Simulation summary

When substitutional Y on the B site (Y_B) in zinc-blende BP (charge +2, Y relaxed off the site) is calculated with r2SCAN (remark: rough, as its electronic state depends on the k-points; its structure depends on the supercell's size), the distance from Y to P (the 2 nearest P among the neighbors of Y and of its starting site) is 2.42 Å, the distance from Y to P (the 3rd nearest P among the neighbors of Y and of its starting site) is 2.54 Å and the distance from Y to P (the 4th nearest P among the neighbors of Y and of its starting site) is 2.65 Å.